DFT results

Calculations on the recoil ejection of SiF from the surface of F-terminated Si(100)-(2×1) (one F per dimer atom) (kick 50° from the outward normal at a random open azimuth to the group SiF as a whole, which has 3 Si-Si bonds to the surface and whose Si lies 1.51 Å below the highest atom, 1.18 nm² cell at 0 K, one trajectory after a recoil of 7.925 eV, the departing fragment being the kicked atoms with any ligands that hung on them, less any that have broken away) with r²SCAN molecular dynamics (remark: may be off, as the trajectory didn't conserve energy well) yield a KE_⊥ of the departing fragment at 226.94 fs of 0.23 eV and a KE_⊥ of the departing fragment at 282.51 fs of 0.26 eV. With r²SCAN molecular dynamics, we obtain for the recoil ejection of Br from the surface of aluminum (110) (clean starting surface, added bromine coverage 4.4 nm⁻²) (kick along the outward normal to the Br atom, which has 1 Br-Al bond to the surface and is outermost, 0.90 nm² cell at 0 K, one trajectory after a recoil of 3.873 eV, the departing fragment being the kicked atoms with any ligands that hung on them, less any that have broken away) a KE_⊥ of the departing fragment at 17.29 fs of 3.23 eV, a KE_⊥ of the departing fragment at 38.02 fs of 2.27 eV, a KE_⊥ of the departing fragment at 61.34 fs of 1.41 eV, a KE_⊥ of the departing fragment at 95.81 fs of 0.48 eV, a KE_⊥ of the departing fragment at 149.57 fs of 1.20 eV and a KE_⊥ of the departing fragment at 180.74 fs of 0.66 eV. With r²SCAN molecular dynamics, we obtain for the recoil ejection of HfBr from the surface of m-HfO2(001), bare and reconstructed, then with O replaced by 2 Br at 0.9 per nm² (E_kick = 20.49 eV away from the surface along its normal, on HfBr as a whole incl. bridging ligands, single run, 5 Hf-O and 2 Br-Hf anchoring bonds, Hf 1.92 Å below the topmost atom, 1.06 nm² cell, 0 K, fragment tracked as kicked atoms with attached ligands, dissociated ones removed) a KE_⊥ of the departing fragment at 14.5 fs of 18.59 eV, a KE_⊥ of the departing fragment at 28.95 fs of 16.21 eV, a KE_⊥ of the departing fragment at 41.56 fs of 14.60 eV, a KE_⊥ of the departing fragment at 57.33 fs of 13.07 eV, a KE_⊥ of the departing fragment at 76.38 fs of 10.25 eV and a KE_⊥ of the departing fragment at 94.59 fs of 7.55 eV. Calculations on the recoil ejection of MoO from the surface of Mo(110), with half a layer of O in threefold hollows (2×1), then modified (added F: 7.2 per nm²) (kick along the outward normal to the group MoO as a whole with ligands that it shared with its neighbours, which has 10 Mo-Mo, 1 Mo-F, 1 Mo-O and 2 O-Mo bonds to the surface and whose Mo lies 1.42 Å below the highest atom, 1.12 nm² cell at 0 K, one trajectory after a recoil of 15.35 eV, the departing fragment being the kicked atoms with any ligands that hung on them, less any that have broken away) with r²SCAN molecular dynamics yield a KE_⊥ of the departing fragment at 106.93 fs of 2.25 eV, a KE_⊥ of the departing fragment at 135.6 fs of 1.45 eV, a KE_⊥ of the departing fragment at 167.26 fs of 1.31 eV and a KE_⊥ of the departing fragment at 206.31 fs of 0.86 eV.